Crystal  Symmetry  Theory  Remark  Alloy formation enthalpy from the R$\bar{3}$ parent compounds ScInO$_3$ and GaInO$_3$ [meV/atom]
rhombohedral ScGaIn$_2$O$_6$  R3, no. 146  WC  doubtful: it includes the strain energy of another functional's geometry  13.56